Compound & Symmetry & Case & Method & Calculated E$_{g}$ (direct) [eV] \\
\hline
Cs$_{2}$ZrCl$_{4}$Br$_{2}$ & No. 12 & (1 1 0) surface, 12.7 Å slab & DFT-LDA & 3.187 \\
YAgSe$_{2}$ & No. 164 & (11$\bar{2}$0) surface, 12.1 Å slab & r2SCAN+D3(BJ)-ATM & 1.930 \\